DFT results

r²SCAN gives Ag1 Ga12 Y4 in Im-3m a Re ε<sub>r</sub> at 633 nm wavelength of -12 and an imaginary dielectric function ε<sub>2</sub>(633 nm) of 28.